Simulation summary

With r2SCAN+rVV10, we obtain for the ligand transfer F* + Hacac → acac* + HF, which hands acac to a top Si atom (originally bonded to 3 O and 1 F) on α-cristobalite SiO2(101) slab with a surface concentration of 4.9 F atoms per nm² (1.63 nm^2 surface supercell) a Bader charge on the reacting Si atom in the transition state of 3.37 e, a Bader charge on the reacting F atom in the transition state of -0.79 e and a Bader charge on the reacting H atom in the transition state of 0.70 e. With r2SCAN+rVV10, we obtain for the reaction [C2H3O2]* + Hf(OiPr)4 → OiPr* + [C2H3O2]Hf(OiPr)3 (Hf(OiPr)4 = tetraisopropoxohafnium) at a full inhibitor layer of acetic acid (bound by AcOH + NH2* → C2H3O2* + NH3; 4.3 per nm²) on amorphous Si3N4 with 4.3×10¹⁴ cm⁻² NH2 and 4.3×10¹⁴ cm⁻² NH (simulation cell cross-section 1.16 nm²) (remark: one patch of a glass that a learned potential made; the slab has a lower form) a Bader charge on the reacting Si atom in the transition state of 3.20 e and a Bader charge on the reacting Hf atom in the transition state of 2.65 e. Calculations on the reaction Hf(NMe2)4 → Hf(NMe2)3* + NMe2* (Hf(NMe2)4 = tetrakis(dimethylamido)hafnium) at a full inhibitor layer of trimethoxy(propyl)silane (bound by Si(nPr)(OMe)3 → SiC5H13O2* + CH3O*; 1.3 per nm²), less one molecule per cell, on clean TiSi2(001) with the C54 structure (simulation cell cross-section 1.57 nm²) with r2SCAN+rVV10 (remark: the slab has a lower form) yield a Bader charge on the reacting Si atom in the transition state of -0.90 e, a Bader charge on the reacting Hf atom in the transition state of 2.13 e and a Bader charge on the reacting N atom in the transition state of -1.21 e. With r2SCAN+rVV10, we obtain for the reaction C2H2(g) → C2H2* (addition to dangling bonds; one C atom bonds to the bare site) at a bare Si atom at a step's edge on 4H-SiC(000-1) with single-bilayer steps and hydrogen passivation everywhere but the reaction site (H bonded to a neighbouring Si, A = 2.62 nm² per cell) a Bader charge on the reacting Si atom in the transition state of 2.22 e and a Bader charge on the reacting C atom in the transition state of -0.19 e. Calculations on the reaction O-[C3H9Si]* + MoO2Cl2 → O-MoOCl2(O[C3H9Si])* at a full inhibitor layer of (dimethylamino)trimethylsilane (bound by SiMe3(NMe2) + H* → SiC3H9* + C2H7N; 2.5 per nm²), less one molecule per cell, on amorphous Si2N2O with 1.7 NH2, 3.4 OH and 3.4 NH per nm² (1.18 nm² cell) with r2SCAN+rVV10 (remark: an unconfirmed saddle; one patch of a glass that a learned potential made; the slab has a lower form) yield a Bader charge on the reacting Si atom in the transition state of 3.00 e and a Bader charge on the reacting Mo atom in the transition state of 2.66 e.